Calculated properties

Formula & Symmetry & Functional & Result \\
\hline
Mg8CuAu2 & C2/m & r2SCAN & unscreened free-carrier plasma energy ħω_p 6.28 eV; minimum Drude plasma frequency over polarization directions 5.42 eV; lowest plasmon frequency 10.45 eV; localized surface plasmon resonance quality factor −ε_1/ε_2 at 633 nm 1.4; α_s (opaque sample) 21 %; visible light transmittance of a 10 nm film 24 % \\
orthorhombic Sr3Al8 & Immm & r2SCAN & unscreened free-carrier plasma energy ħω_p 3.69 eV; minimum Drude plasma frequency over polarization directions 1.65 eV; lowest plasmon frequency 12.42 eV; α_s (opaque sample) 43 %; visible light transmittance of a 10 nm film 19 %; width of the energy range where the principal components of Re ε differ in sign 0.14 eV \\